First-principles data

When Mg3SeO6 (R-3) is calculated with MACE-MPA-0+D3(BJ) (machine-learned potential), the Voigt–Reuss–Hill shear modulus is 76.91 GPa, the VRH Young's modulus is 195.2 GPa, the single-crystal elastic constant C11 is 254.2 GPa, the single-crystal elastic constant C12 is 85.60 GPa, the single-crystal elastic constant C13 is 88.52 GPa and the single-crystal elastic constant C33 is 232.7 GPa.